DFT results

[DFT (LDA)] ordered Cd0.5Hg0.25Zn0.25S in Pm (remark: doubtful: it includes the strain energy of another functional's geometry): formation energy = -0.6 eV per atom
[DFT-PBEsol] intermetallic V2FePd5 in P-4m2 (remark: doubtful): formation energy = -0.2 eV per atom
[DFT-r2SCAN] MgAg2SiSe4 in I-42m: electron effective mass = 0.17 electron masses
[HSE12s] intermetallic NiPdIn2 in Pmmm, P4/mmm order: calculated band gap = 0.0 eV